Computed values

1. electron-attachment-induced fragmentation of vapor-phase HfO(OH)2 into Hf(OH)2⁻ and neutral O: CCSD(T)//ωB97X-D3(BJ) (remark: not checked against measurements) thermochemical threshold at 0 K 6.64 eV
2. the gas-phase dissociative electron attachment e⁻ + RhCp → Rh + Cp⁻: ωB97M-V//ωB97X-D3(BJ) (remark: not checked against measurements; a ground state's spin is unsure; an atom's spin-orbit lowering may be too small) thermochemical threshold at 0 K 1.51 eV
3. the gas-phase dissociative electron attachment e⁻ + ZrCl(OH) → Zr(OH)⁻ + Cl: ωB97M-V//ωB97X-D3(BJ) (remark: not checked against measurements; a ground state's spin is unsure) thermochemical threshold at 0 K 4.69 eV
4. gas-phase reaction e + AsO2F → AsO2 + F⁺ + 2e: PBE0-D3(BJ)//ωB97X-D3(BJ) (remark: not checked against measurements) thermochemical threshold at 0 K 21.14 eV
5. gas-phase dissociative ionization e⁻ + ZnCl2(SMe2) → ZnCl(SMe2) + Cl⁺ + 2 e⁻: PBE0-D3(BJ)//ωB97X-D3(BJ) (remark: not checked against measurements) thermochemical threshold at 0 K 17.50 eV
6. the gas-phase dissociative electron attachment e⁻ + AlMe2(StBu) → AlMe2⁻ + StBu: PBE0-D3(BJ)//ωB97X-D3(BJ) (remark: not checked against measurements) thermochemical threshold at 0 K 3.08 eV
7. gas-phase ion-pair formation e⁻ + Hf(MeCp)2Me → Hf(MeCp)Me⁺ + MeCp⁻ + e⁻: ωB97M-V//ωB97X-D3(BJ) (remark: not checked against measurements) thermochemical threshold at 0 K 9.05 eV
8. the gas-phase dissociative ionization e⁻ + BCl2Br → BCl2⁺ + Br + 2 e⁻: CCSD(T)//ωB97X-D3(BJ) (remark: not checked against measurements) thermochemical threshold at 0 K 11.58 eV
9. gas-phase dissociative ionization e⁻ + GeCl2(py) → GeCl(py) + Cl⁺ + 2 e⁻, py: pyridine: ωB97M-V//ωB97X-D3(BJ) (remark: not checked against measurements) thermochemical threshold at 0 K 17.09 eV
10. gas-phase reaction e + ZrCl2(OH) → ZrCl(OH) + Cl⁺ + 2e: r2SCAN-D4//ωB97X-D3(BJ) (remark: not checked against measurements; a ground state's spin is unsure) thermochemical threshold at 0 K 18.39 eV
11. gas-phase reaction e + WO2Cl → WOCl + O⁺ + 2e: r2SCAN-D4//ωB97X-D3(BJ) (remark: not checked against measurements) thermochemical threshold at 0 K 21.02 eV
12. dissociative electron ionisation of an isolated RuS molecule into Ru⁺, neutral S and 2 outgoing electrons: ωB97M-V//ωB97X-D3(BJ) (remark: not checked against measurements; unsure, as CCSD(T) disagrees; includes a large, rough spin-orbit shift; an atom's spin-orbit lowering may be too small) thermochemical threshold at 0 K 10.81 eV
13. the gas-phase dissociative ionization e⁻ + Ru(Me-amd)(CO)2 → Ru(CO)2⁺ + Me-amd + 2 e⁻, Me-amd: N,N'-dimethylacetamidinato: B2GP-PLYP-D3(BJ)//ωB97X-D3(BJ) (remark: not checked against measurements) thermochemical threshold at 0 K 11.85 eV
14. gas-phase dissociative electron attachment e⁻ + Si(CH2Ph)(OMe)3 → Si(OMe)3 + CH2Ph⁻: r2SCAN-D4//ωB97X-D3(BJ) (remark: not checked against measurements) thermochemical threshold at 0 K 2.46 eV
15. e + WCl(OH) → Cl + W(OH)+ + 2e (dissociative ionization, gas phase): CCSD(T)//ωB97X-D3(BJ) (remark: not checked against measurements; a ground state's spin is unsure) thermochemical threshold at 0 K 12.20 eV
16. gas-phase dissociative ionization e⁻ + SiMe(CF3) → Si(CF3)⁺ (rearranged) + CH3 + 2 e⁻: CCSD(T)//ωB97X-D3(BJ) (remark: not checked against measurements) thermochemical threshold at 0 K 9.84 eV
17. TiF(OH)⁻ + OH channel of dissociative attachment to TiF(OH)2 in the gas phase: B2GP-PLYP-D3(BJ)//ωB97X-D3(BJ) (remark: not checked against measurements; spin-contaminated) thermochemical threshold at 0 K 4.51 eV
18. gas-phase dissociative electron attachment e⁻ + SiCl3(dmp) → SiCl3 + dmp⁻, dmp: 3-dimethylaminopropyl: r2SCAN-D4//ωB97X-D3(BJ) (remark: not checked against measurements) thermochemical threshold at 0 K 3.70 eV
19. gas-phase ion-pair formation e⁻ + Te(vinyl)Cl → Te(vinyl)⁺ + Cl⁻ + e⁻: CCSD(T)//ωB97X-D3(BJ) (remark: not checked against measurements) thermochemical threshold at 0 K 7.32 eV
20. gas-phase dissociative electron attachment e⁻ + Sc(OMe)2 → Sc(OMe) + OCH3⁻: PBE0-D3(BJ)//ωB97X-D3(BJ) (remark: not checked against measurements) thermochemical threshold at 0 K 3.21 eV
21. the gas-phase dissociative electron attachment e⁻ + InMe2Br → InMeBr + CH3⁻: ωB97M-V//ωB97X-D3(BJ) (remark: not checked against measurements) thermochemical threshold at 0 K 2.63 eV
22. gas-phase dissociative ionization e⁻ + SnMe(OH) → Sn(OH) + CH3⁺ + 2 e⁻: r2SCAN-D4//ωB97X-D3(BJ) (remark: not checked against measurements) thermochemical threshold at 0 K 12.43 eV
23. gas-phase dissociative electron attachment e⁻ + InHMeCl → InHCl⁻ + CH3: ωB97M-V//ωB97X-D3(BJ) (remark: not checked against measurements) thermochemical threshold at 0 K 0.54 eV
24. gas-phase reaction e + InH3(NH3) → InH2(NH3) + H⁺ + 2e: B2GP-PLYP-D3(BJ)//ωB97X-D3(BJ) (remark: not checked against measurements) thermochemical threshold at 0 K 16.67 eV
25. electron-attachment-induced fragmentation of vapor-phase InH2(NH2) into InH(NH2)⁻ and neutral H: CCSD(T)//ωB97X-D3(BJ) (remark: not checked against measurements; a structure keeps a stray imaginary mode) thermochemical threshold at 0 K 1.50 eV
26. electron-attachment-induced cleavage of vapor-phase GaClBr2 into neutral GaClBr and the atomic bromine anion: PBE0-D3(BJ)//ωB97X-D3(BJ) (remark: not checked against measurements) thermochemical threshold at 0 K 0.22 eV
27. gas-phase dissociative electron attachment e⁻ + GeMe2F → GeMe2⁻ + F: B2GP-PLYP-D3(BJ)//ωB97X-D3(BJ) (remark: not checked against measurements) thermochemical threshold at 0 K 3.88 eV
28. electron-attachment-induced fragmentation of vapor-phase MoF2 into MoF⁻ and neutral F: CCSD(T)//ωB97X-D3(BJ) (remark: not checked against measurements; a ground state's spin is unsure) thermochemical threshold at 0 K 4.31 eV
29. electron-attachment-induced cleavage of vapor-phase AuCl(CO) into neutral Au(CO) and the atomic chlorine anion: CCSD(T)//ωB97X-D3(BJ) (remark: not checked against measurements) thermochemical threshold at 0 K 1.08 eV
30. the gas-phase dissociative electron attachment e⁻ + HfClBr3 → HfBr3⁻ + Cl: r2SCAN-D4//ωB97X-D3(BJ) (remark: not checked against measurements) thermochemical threshold at 0 K 4.03 eV
31. gas-phase dissociative electron attachment e⁻ + ScCp2 → ScCp + Cp⁻: ωB97M-V//ωB97X-D3(BJ) (remark: not checked against measurements) thermochemical threshold at 0 K 2.78 eV
32. F⁻ + C2F⁺ ion-pair channel of gas-phase C2F2 under electron impact, parent molecule: difluoroacetylene: CCSD(T)//ωB97X-D3(BJ) (remark: not checked against measurements) thermochemical threshold at 0 K 13.21 eV